Computed values

the study of adsorption in BEEF-vdW (on RPBE's structures) predicts that the L12 PbPt3 (1 1 1) surface (Pm-3m, #221) has a BEEF-vdW ensemble spread of the H* binding energy of 0.10 eV.